Simulation summary

At the linear response in r2SCAN level, Sc₃C₂O (P3̄m1) (spin-orbit: if heavy) shows an electron-phonon coupling constant of 0.30.